First-principles data

When an O vacancy near the interface of amorphous HfO2 on amorphous SiO2 (5.5 Å into the amorphous HfO2 from interface 1) is calculated with HSE06 (remark: one site in one model; shallow levels aren't counted; a lower structure may be missing), the stable charge with the Fermi level at the VBM of amorphous HfO2 is 2 e and the stable charge with the Fermi level at the CBM of amorphous HfO2 is 0.00 e.